DFT (r2SCAN) gives Y diffusion via vacancies in hafnium diboride (No. 191) (substitutional on the Hf site, paired with V_Hf) a Bader charge of Y (in the lowest state) of 1.53 e, a magnetic moment of Y (in the lowest state) of 0 μB, a relaxation volume (in the lowest state) of 2.6 Å³, a shortest Y-B distance (in the lowest state) of 2.54 Å and a shortest Y-Hf distance (in the lowest state) of 3.14 Å. DFT (r2SCAN) predicts that an extra Y atom in amorphous In2O3 (charge +3, mean over cells' lowest sites) (remark: a learned potential made the glass) has a Bader charge of Y of 2.25 e and a net spin moment of 0.0 μB.